First-principles data

DFT-PBEsol predicts that Mg2Zr (space group I4/mmm) has a formation energy of 0.02 eV/atom.

r2SCAN+rVV10 predicts that the yttrium iron rhodium silicide YFeRhSi₂ (space group I-4m2, #119) has a formation energy of -0.86 eV/atom.

r2SCAN+rVV10 gives CsFe(CN)3 (space group Fm-3m) a formation energy of -0.25 eV/atom.

DFT-r2SCAN predicts that Ni3Sb2Se2 (space group R-3m) has a formation energy of -0.27 eV/atom.

r2SCAN+D4 predicts that the mercury cadmium chloride HgCd₂Cl₆ (space group C2/m, #12) has a formation energy of -1.21 eV/atom.

DFT-PBE predicts that Th₂Ga₃ intermetallic (space group Cmcm, #63) has a formation energy of -0.59 eV/atom.

DFT-r2SCAN predicts that the platinum phosphide Pt₃P₂ (space group P6/mmm, #191) has a formation energy of -0.13 eV/atom.

r2SCAN+rVV10 gives LaPt3S4 (space group Pmmm) a formation energy of -0.96 eV/atom.